DFT results

Compound; Symmetry; Theory; Remark; Maximum zone-center phonon frequency (no LO-TO splitting) [cm⁻¹]
TiMo2CN2; No. 156; PET-OMat-S (machine-learned potential); without LO-TO splitting; 700
LaP2O4I; No. 123; r²SCAN; "doubtful; without LO-TO splitting"; 500